First-principles data

[r2SCAN+rVV10//rev-vdW-DF2] elementary step Al(CH3)Cl2* → AlCl2* + CH3* on the Al-terminated D0₂₃-ZrAl3(110) slab (remark: this method puts whole depositions too far uphill): ΔEr (each adsorbed species calculated separately) = 0.40 eV
[rev-vdW-DF2] the reaction Ru(CH2CHCHCH2)(PhEt)* + O* → Ru(PhEt)* + CH2CHCHCH2O* on Ru(10-11), PhEt: ethylbenzene (remark: this method puts whole depositions too far uphill; an adsorbate's ring lies on the surface, and has nearly left its metal): ΔEr (each adsorbed species calculated separately) = 0.72 eV